Computed values

Calculations on Fe₄HgMg₃P₁₆O₄₈ [P2, monoclinic] with r2SCAN+U yield a net moment of 0.00 μB per atom. With PBEsol, we obtain for V2C [P-3m1] a net moment of 0.00 μB per atom. With r2SCAN, we obtain for WTaB₂ [Amm2, orthorhombic] a net moment of 0.00 μB per atom. Calculations on NdPt2Si2 [P4/nmm] with r2SCAN (remark: 4f moments left out) yield a net moment of 0.00 μB per atom. Calculations on NbZrN [P4/nmm, tetragonal] with r2SCAN yield a net moment of 0.00 μB per atom. Calculations on NaTl-type LiZn [Fd-3m] with PBEsol yield a net moment of 0.00 μB per atom. With r2SCAN, we obtain for IrY₂Ge [Amm2, orthorhombic] a net moment of 0.00 μB per atom. Calculations on Al₃RuTh₂ [P6₃/mmc, hexagonal] with r2SCAN yield a net moment of 0.00 μB per atom.